Calculated properties

We ran CCSD(T)//ωB97X-D3(BJ) on the gas-phase dissociative ionization e⁻ + GaCl2(NEtMe) → GaCl(NEtMe) + Cl⁺ + 2 e⁻ (remark: not checked against measurements) and found that its thermochemical threshold energy at 0 K is 17.28 eV.
When the gas-phase dissociative ionization e⁻ + AsMe2(SiMe3) → AsMe2⁺ + SiMe3 + 2 e⁻ is calculated with B2GP-PLYP-D3(BJ)//ωB97X-D3(BJ) (remark: not checked against measurements), the thermochemical threshold energy at 0 K is 10.66 eV.
When the gas-phase ion-pair formation e⁻ + Co(CO)2(NO)(NMe3) → Co(CO)(NO)(NMe3)⁻ + CO⁺ + e⁻ is calculated with r2SCAN-D4//ωB97X-D3(BJ) (remark: not checked against measurements), the thermochemical threshold energy at 0 K is 15.11 eV.
We ran CCSD(T)//ωB97X-D3(BJ) on the gas-phase dissociative electron attachment e⁻ + CoCl2(OMe2) → CoCl(OMe2) + Cl⁻ (remark: not checked against measurements) and found that its thermochemical threshold energy at 0 K is 0.29 eV.